DFT results

With PBEsol, we obtain for TlSe-type InKS2 a bulk modulus B_0 of 26 GPa.

With PET-OMAD-S (machine-learned potential), we obtain for PdZrGe [P21/m] a bulk modulus B_0 of 148 GPa.